First-principles data

With r2SCAN ΔSCF on r2SCAN+rVV10 geometries, we obtain for a Cl atom (no bond to the surface; accepting 3 H bonds from O) of reacted HfCl4 (split into Cl3Hf (on O) and Cl (with no bond to the surface)) on OH/H2O-terminated AlN(0001) (3:1, one adsorbate on each top Al atom) (coverage = 1.00/nm2) (remark: its lab check passed, but had no case like this; the slab has an unscreened polarization field; the surface is metastable, as it has a lower form; the slab's own field lowers the top's lines by roughly 0.55 eV against the substrate's; other products may be lower) an EB(Cl 2p3/2) (adsorbate-free surface E_vac = 0, calibrated to one experimental line) of 202.14 eV.